We ran r²SCAN ΔSCF on r²SCAN+rVV10 geometries on a Zr atom (in C9H17N2O3Zr; bonded to 2 N and 3 C, and to 2 O of the surface) of the adsorbed product of the step O-Zr(C5H5)(NMe2)2* + O3 → O-Zr(NMe2)2(C5H5O3)* (earlier: ZrCp(NMe2)3 binds at O-H and loses NMe2 as HNMe2) on hydroxyl-covered monoclinic ZrO<sub>2</sub>(-111) with a bridging OH density of 4.5 × 10¹⁴ cm⁻² (surface concentration Γ = 0.75 nm⁻²) (remark: not checked against measurements; the product may have lower forms; less sure for a transition metal in a compound) and found that its core-level Zr 3d5/2 binding-energy shift (relative to Zr bonded to 3 N and 5 C in gaseous ZrCp(NMe2)3) is -0.14 eV, its initial-state part of the Zr 3d5/2 shift (relative to Zr bonded to 3 N and 5 C in gaseous ZrCp(NMe2)3) is 0.81 eV and its final-state (screening) part of the Zr 3d5/2 shift (relative to Zr bonded to 3 N and 5 C in gaseous ZrCp(NMe2)3) is -0.95 eV.
We ran HSE06 ΔSCF on r²SCAN+rVV10 geometries on a Zr atom (bonded to 4 Cl, and to F of the surface) of intact adsorbed ZrCl4 on α-cristobalite SiO2(101) with 4.9 F per nm² (coverage 0.61 per nm²) (remark: not checked against measurements; less sure for a transition metal in a compound) and found that its Zr 3d5/2 CLS relative to Zr coordinated to 4 Cl in an isolated ZrCl<sub>4</sub> molecule is -0.58 eV.